Calculated properties

Crystal	System	Functional	Result
first transition state for Ti–O bond cleavage in Ti(OH)3-OTi(OH)3 (TiO2 cluster model) by H3PO4 in water	4 further explicit waters, etchant at 1 mol/L, a path on which the metal first binds the new group; at this point: Ti-O forms	B3LYP-D4/C-PCM	interatomic distance r(Ti-O) for the bond to the departing group 1.920 Å; imaginary frequency (absolute value) 205 cm-1; length of the partially formed Ti-O bond 2.487 Å; angle between the forming bond and the leaving-group bond 79 deg
gas-phase formation of Ti(OH)2F2 and HF from Ti(OH)F3 and H2O by protonolysis	-	ωB97X-D3(BJ)	r(Ti–O) for the bond formed in the first product 1.77 Å; MBO of the newly formed Ti–O bond in product 1 1.07; net atomic charge of Ti in the first product by Hirshfeld partitioning 0.76 e; new H–F bond length in the second product 0.93 Å; MBO(H–F) for the new bond in the second product 0.97